Computed values

[r²SCAN] SnAg₃Sr₂ in Pmc2₁: interband ε2 at 0.5 eV = 32, interband ε2 at 0.75 eV = 37, interband ε2 at 1 eV = 28, interband ε2 at 1.25 eV = 23, interband ε2 at 1.5 eV = 23, interband ε2 at 2 eV = 18
[r²SCAN] Ca8Au2Sn in C2/m: interband ε2 at 0.5 eV = 48, interband ε2 at 0.75 eV = 46, interband ε2 at 1 eV = 35, interband ε2 at 1.25 eV = 25, interband ε2 at 1.5 eV = 20, interband ε2 at 2 eV = 11
[r²SCAN] IrRhO₄ in I4₁md: interband ε2 at 0.5 eV = 26, interband ε2 at 0.75 eV = 11, interband ε2 at 1 eV = 9.3, interband ε2 at 1.25 eV = 6.7, interband ε2 at 1.5 eV = 6.1, interband ε2 at 2 eV = 3.9
[r²SCAN] InZn₅Pt₆ in Immm: interband ε2 at 3 eV = 10, interband ε2 at 5 eV = 6.5
[r2SCAN+rVV10] ZrTe₂ in R3̄m: interband ε2 at 0.5 eV = 0.06, interband ε2 at 0.75 eV = 1.3, interband ε2 at 1 eV = 10, interband ε2 at 1.25 eV = 29, interband ε2 at 1.5 eV = 25, interband ε2 at 2 eV = 5.6
[r2SCAN+rVV10] Nb₂Se₃ in P3m1: interband ε2 at 3 eV = 16, interband ε2 at 5 eV = 12
[r²SCAN] Sc2ZrN2 in Immm: interband ε2 at 0.5 eV = 18, interband ε2 at 0.75 eV = 15, interband ε2 at 1 eV = 14, interband ε2 at 1.25 eV = 15, interband ε2 at 1.5 eV = 13, interband ε2 at 2 eV = 14
[r²SCAN] Sn₂Pd₃P in Cmc2₁: interband ε2 at 3 eV = 15, interband ε2 at 5 eV = 7.0
[r²SCAN] Ag₃Sr₂Ba in P4/mmm: interband ε2 at 3 eV = 7.3, interband ε2 at 5 eV = 3.5
[r²SCAN] AlAu₁₁Ca in C2/m: interband ε2 at 3 eV = 8.0, interband ε2 at 5 eV = 5.1
[r2SCAN+rVV10] CaLa₂CBi in P4/mmm: interband ε2 at 3 eV = 11, interband ε2 at 5 eV = 7.1
[r²SCAN] TaTi₃C₂As₂ in P3m1: interband ε2 at 0.5 eV = 54, interband ε2 at 0.75 eV = 36, interband ε2 at 1 eV = 29, interband ε2 at 1.25 eV = 26, interband ε2 at 1.5 eV = 24, interband ε2 at 2 eV = 17
[r²SCAN] SnIn₅Ba₅ in P6̄m2: interband ε2 at 0.5 eV = 23, interband ε2 at 0.75 eV = 23, interband ε2 at 1 eV = 28, interband ε2 at 1.25 eV = 29, interband ε2 at 1.5 eV = 22, interband ε2 at 2 eV = 19
[r²SCAN] Ir₃CaSi₂ in Imma: interband ε2 at 3 eV = 12, interband ε2 at 5 eV = 6.1
[r²SCAN] In₂Au₁₀Sr in Fmmm: interband ε2 at 0.5 eV = 84, interband ε2 at 0.75 eV = 76, interband ε2 at 1 eV = 53, interband ε2 at 1.25 eV = 45, interband ε2 at 1.5 eV = 29, interband ε2 at 2 eV = 14
[r²SCAN] Al₇ZnAg₄ in P3̄m1: interband ε2 at 0.5 eV = 185, interband ε2 at 0.75 eV = 122, interband ε2 at 1 eV = 59, interband ε2 at 1.25 eV = 42, interband ε2 at 1.5 eV = 35, interband ε2 at 2 eV = 22
[r²SCAN] IrZrGe₂ in Immm: interband ε2 at 3 eV = 20, interband ε2 at 5 eV = 11
[r²SCAN] Al₆Ga₁₂Ge in R3̄: interband ε2 at 3 eV = 14, interband ε2 at 5 eV = 2.7
[r²SCAN] GaPdCu₂ in P4/mmm: interband ε2 at 3 eV = 8.9, interband ε2 at 5 eV = 6.6
[r²SCAN] NbIr3 in Pm-3m: interband ε2 at 0.5 eV = 10, interband ε2 at 0.75 eV = 22, interband ε2 at 1 eV = 33, interband ε2 at 1.25 eV = 38, interband ε2 at 1.5 eV = 26, interband ε2 at 2 eV = 45
[r²SCAN] Ga₂Zn₂Ba in P4/nmm: interband ε2 at 3 eV = 15, interband ε2 at 5 eV = 5.5
[r²SCAN] Ga₈Zn₆Mg in R3̄: interband ε2 at 3 eV = 10, interband ε2 at 5 eV = 1.9
[r²SCAN] Ag₄Cu in I4/mmm: interband ε2 at 0.5 eV = 19, interband ε2 at 0.75 eV = 9.1, interband ε2 at 1 eV = 2.7, interband ε2 at 1.25 eV = 1.2, interband ε2 at 1.5 eV = 0.66, interband ε2 at 2 eV = 0.65
[r²SCAN] Cu₂IrNi in C2/m: interband ε2 at 3 eV = 13, interband ε2 at 5 eV = 5.3
[r²SCAN] V₃P in I4̄: interband ε2 at 3 eV = 19, interband ε2 at 5 eV = 10
[r²SCAN] Zn₄NiMg₅ in P4/mmm: interband ε2 at 0.5 eV = 133, interband ε2 at 0.75 eV = 87, interband ε2 at 1 eV = 58, interband ε2 at 1.25 eV = 47, interband ε2 at 1.5 eV = 26, interband ε2 at 2 eV = 16
[r²SCAN] Rh₁₀As₄P in R3̄m: interband ε2 at 3 eV = 10, interband ε2 at 5 eV = 11
[r²SCAN] Pt₄PdLa₂Ge₃ in P4̄m2: interband ε2 at 3 eV = 9.8, interband ε2 at 5 eV = 8.1
[r²SCAN] Ag₇Mg₂Ba₃ in R3̄m: interband ε2 at 3 eV = 4.2, interband ε2 at 5 eV = 4.4
[r²SCAN] Sr3Ag3Au2 in Cmcm: interband ε2 at 0.5 eV = 61, interband ε2 at 0.75 eV = 43, interband ε2 at 1 eV = 29, interband ε2 at 1.25 eV = 21, interband ε2 at 1.5 eV = 14, interband ε2 at 2 eV = 14
[r²SCAN] thiospinel Hf₂CuS₄: interband ε2 at 0.5 eV = 6.3, interband ε2 at 0.75 eV = 1.9, interband ε2 at 1 eV = 1.7, interband ε2 at 1.25 eV = 2.1, interband ε2 at 1.5 eV = 0.44, interband ε2 at 2 eV = 5.1
[r²SCAN] In₂Ag₇Mg₂ in Imm2: interband ε2 at 0.5 eV = 106, interband ε2 at 0.75 eV = 66, interband ε2 at 1 eV = 43, interband ε2 at 1.25 eV = 28, interband ε2 at 1.5 eV = 22, interband ε2 at 2 eV = 16